crystal	symmetry	case	theory	remark	result
InAlSe2	C2/c	electrons in the conduction band	r2SCAN + SOC	The undoped crystal's own electrons and holes change the coefficient by 10 μV/K or more up to 10¹⁸ per cm³ at 600 K and up to 10¹⁹ at 900 K, and the second set's often at heavier doping and lower temperature too. Those values hang on the gap, and on giving electrons and holes the same relaxation time. r2SCAN usually makes a gap too narrow. HSE06 gives these bands a gap of 0.56 eV	peak τ-scaled power factor σS²/τ at 600 K under the constraint abs(S) ≥ 100 μV K⁻¹ 8.7 ×10¹⁰ W/(m K² s); peak τ-scaled power factor σS²/τ at 900 K under the constraint abs(S) ≥ 100 μV K⁻¹ 19 ×10¹⁰ W/(m K² s)
AgAu3S2	R-3m	electrons in the conduction band	r2SCAN + SOC	-	peak τ-scaled power factor σS²/τ at room temperature under the constraint abs(S) ≥ 100 μV K⁻¹ 4.6 ×10¹⁰ W/(m K² s)
Ba3Al3P5	R-3c	electrons in the conduction band	r2SCAN + SOC	-	maximum power factor divided by relaxation time at room temperature 6.2 ×10¹⁰ W/(m K² s); maximum power factor divided by relaxation time at 600 K 7.8 ×10¹⁰ W/(m K² s); maximum power factor divided by relaxation time at 900 K 8.8 ×10¹⁰ W/(m K² s)
alpha-PbO2-type GeO2	-	electrons in the conduction band	r2SCAN + SOC	-	maximum power factor divided by relaxation time at room temperature 2.0 ×10¹⁰ W/(m K² s); maximum power factor divided by relaxation time at 600 K 5.7 ×10¹⁰ W/(m K² s); maximum power factor divided by relaxation time at 900 K 10 ×10¹⁰ W/(m K² s)
CaTiS3	Pnma	electrons in the conduction band	r2SCAN + SOC	The undoped crystal's own electrons and holes change the coefficient by 10 μV/K or more up to 10¹⁸ per cm³ at 600 K and up to 10¹⁹ at 900 K, and the second set's often at heavier doping and lower temperature too. Those values hang on the gap, and on giving electrons and holes the same relaxation time. r2SCAN usually makes a gap too narrow. HSE06 gives these bands a gap of 1.00 eV	maximum power factor divided by relaxation time at room temperature 24 ×10¹⁰ W/(m K² s); maximum power factor divided by relaxation time at 600 K 51 ×10¹⁰ W/(m K² s); maximum power factor divided by relaxation time at 900 K 73 ×10¹⁰ W/(m K² s)
MgZn3Se4	I-42m	holes	HSE06 + SOC	-	peak τ-scaled power factor σS²/τ at 600 K under the constraint abs(S) ≥ 100 μV K⁻¹ 25 ×10¹⁰ W/(m K² s)
ScAlTeO6	P-31c	hole carriers	r2SCAN + SOC	-	maximum power factor divided by relaxation time at room temperature 29 ×10¹⁰ W/(m K² s); maximum power factor divided by relaxation time at 600 K 40 ×10¹⁰ W/(m K² s); maximum power factor divided by relaxation time at 900 K 42 ×10¹⁰ W/(m K² s)
Ba3In2O5Cl2	I4/mmm	electrons in the conduction band	r2SCAN + SOC	-	maximum power factor divided by relaxation time at room temperature 2.8 ×10¹⁰ W/(m K² s); maximum power factor divided by relaxation time at 600 K 7.6 ×10¹⁰ W/(m K² s); maximum power factor divided by relaxation time at 900 K 12 ×10¹⁰ W/(m K² s)